indium gallium oxide (amorphous, 1 In per 5 Ga), Ga atom (with a share of the trapped electrons; neighbours O at 1.86, 1.88 and 1.92 Å; nearest metal Ga at 2.59 Å; 1.59 Å from the defect) at an O vacancy (charge 0; the missing O was bonded to 3 Ga; nearest metals Ga at 1.4 Å, Ga at 1.6 Å, Ga at 2.8 Å, Ga at 3.2 Å and Ga at 3.4 Å)
functional: HSE06 on r2SCAN geometries
remark: such values missed their lab check; a learned potential made the glass; the sign means little, as η is near 1
C_Q(⁷¹Ga): 11.4 MHz
quadrupolar asymmetry parameter ηQ: 0.80

Ga₂O₃ with an amorphous structure, Ga atom (bonded to 5 O at 1.87 to 1.98 Å) (the higher in coupling of 2 such), no defects, quench #6
functional: HSE06 on r2SCAN geometries
remark: such values missed their lab check; a learned potential made the glass
C_Q(⁷¹Ga): 19.6 MHz

gallium zinc oxide (amorphous, 5 Ga per 1 Zn), Ga atom (bonded to 4 O at 1.82 to 1.89 Å), no defects, quench #4
functional: r²SCAN
remark: such values missed their lab check; a learned potential made the glass
C_Q(⁷¹Ga): -14.7 MHz
quadrupolar asymmetry parameter ηQ: 0.75

amorphous In-Ga-Zn oxide (In:Ga:Zn = 2:3:1), Ga atom (bonded to 4 O; 2.47 Å from the defect) at an O vacancy holding one H (charge +1; as H on metal; the missing O was bonded to 1 In and 2 Ga; nearest metals Ga at 1.8 Å, In at 2.2 Å, Ga at 2.5 Å, Ga at 3.4 Å and Ga at 3.8 Å)
functional: LAK on r2SCAN geometries
remark: such values missed their lab check; a learned potential made the glass
C_Q(⁷¹Ga): 29.3 MHz

indium gallium oxide (amorphous, 1 In per 2 Ga), Ga atom (bonded to 4 O; 2.44 Å from the defect) at interstitial H (charge -1; as a hydroxyl; nearest metals Ga at 2.4 Å, In at 2.7 Å, Ga at 2.8 Å, Ga at 3.1 Å and Ga at 3.2 Å)
functional: LAK on r2SCAN geometries
remark: such values missed their lab check; a learned potential made the glass; metals trap two of the electrons, and in HSE06 such forms are almost never as stable as charge +1; includes a lasting rearrangement of the glass
C_Q(⁷¹Ga): 11.8 MHz

a-In–Ga–Zn–O with cation ratio In:Ga:Zn = 1:4:1, Ga atom (bonded to 4 O at 1.83 to 1.87 Å) (the higher in coupling of 2 such), no defects, quench #8
functional: HSE06 on r2SCAN geometries
remark: such values missed their lab check; a learned potential made the glass
C_Q(⁷¹Ga): 17.4 MHz

gallium zinc oxide (amorphous, 2 Ga per 1 Zn), Ga atom (bonded to 4 O; 2.51 Å from the defect) at interstitial H (charge +1; as a hydroxyl; nearest metals Zn at 2.4 Å, Ga at 2.5 Å, Ga at 2.8 Å, Ga at 2.8 Å and Ga at 2.9 Å)
functional: LAK on r2SCAN geometries
remark: such values missed their lab check; a learned potential made the glass; includes a lasting rearrangement of the glass
C_Q(⁷¹Ga): -14.0 MHz